Calculated properties

compound, case, theory, remark, ²⁹Si a_iso [MHz], ²⁹Si anisotropic hyperfine parameter b (with A∥ = a + 2b) [MHz]
silicon-I, "substitutional Al impurity adjacent to a substitutional Ga impurity, charge -1, spin 1/2, about C3v symmetry, nucleus: Si with 4 Si at 2.35 to 2.36 Å, 5.83 Å from the atom with the most spin, mean of 3 alike", DD-PBE0 on HSE06 geometries, the isotropic part lacks core polarization, -8.98, -1.79